Computed values

r2SCAN predicts that SrZnAsO (P-3m1, No. 164) has a theoretical bandgap energy of 0.3 eV.
r2SCAN+U gives CaNiF6 (R-3, No. 148) a theoretical bandgap energy of 2.7 eV.
r2SCAN+rVV10 predicts that InTaS2 (P63/mmc) has a theoretical bandgap energy of 0.0 eV.
r2SCAN gives Bi3GaO6 (Cmc21) a theoretical bandgap energy of 3.0 eV.
r2SCAN predicts that LiSrPO4 (P61, No. 169) has a theoretical bandgap energy of 5.9 eV.
r2SCAN predicts that LiCa4B3N6 (Im-3m, No. 229) has a theoretical bandgap energy of 2.7 eV.
r2SCAN gives stillwellite-type SrBAsO5 a theoretical bandgap energy of 4.3 eV.
r2SCAN gives Y4O4Se3 (Amm2, No. 38) a theoretical bandgap energy of 1.5 eV.